| Compound | Method | Remark | Calculated gap without tail states [eV] |
|---|---|---|---|
| amorphous Ge25Ga15S60 | DFT-HSE06 | a learned potential made the glass | 2.82 |
| Ge2SiS2 glass | DFT-HSE06 | a learned potential made the glass | 1.81 |
| AsSbTeSe glass (atomic ratio As:Sb:Te:Se = 27:18:45.1:9.9) | DFT-HSE06 | a learned potential made the glass | 1.37 |
| amorphous Ge29Se45.4S25.6 | r2SCAN+D3 | a learned potential made the glass | 1.81 |
| amorphous Ge32As14Ga14S40 | r2SCAN+D3 | a learned potential made the glass | 1.56 |
| amorphous As27Si20S53 | DFT-HSE06 | a learned potential made the glass | 2.85 |
| GeTeSe glass (atomic ratio Ge:Te:Se = 24:45.6:30.4) | DFT-HSE06 | a learned potential made the glass | 1.56 |
| amorphous As24Ge11.5S64.5 | r2SCAN+D3 | a learned potential made the glass | 2.27 |
| GaGeAsTeSe glass (atomic ratio Ga:Ge:As:Te:Se = 11:18:27:36.1:7.9) | r2SCAN+D3 | a learned potential made the glass | 1.13 |
| GeAsS glass (atomic ratio Ge:As:S = 36:19:45) | DFT-HSE06 | a learned potential made the glass | 2.16 |
| GeSiAsS glass (atomic ratio Ge:Si:As:S = 15:20:25:40) | DFT-HSE06 | a learned potential made the glass | 2.27 |
| GaAsSbS glass (atomic ratio Ga:As:Sb:S = 11.5:24:22:42.5) | DFT-HSE06 | a learned potential made the glass | 1.91 |
| amorphous As27Ge18Se28.1Te26.9 | r2SCAN+D3 | a learned potential made the glass | 1.27 |
| GeS glass (atomic ratio Ge:S = 27:73) | DFT-HSE06 | a learned potential made the glass | 3.06 |
| GeS glass (atomic ratio Ge:S = 35:65) | DFT-HSE06 | a learned potential made the glass | 2.90 |
| amorphous Ge18Si6Se45.6Te30.4 | DFT-HSE06 | a learned potential made the glass | 1.88 |
| AsSbSe3 glass | DFT-HSE06 | a learned potential made the glass | 2.00 |
| GeSiAsS glass (atomic ratio Ge:Si:As:S = 18:15:27:40) | DFT-HSE06 | a learned potential made the glass | 2.21 |
| amorphous Ge30As27Te35.3Se7.7 | DFT-HSE06 | a learned potential made the glass | 1.42 |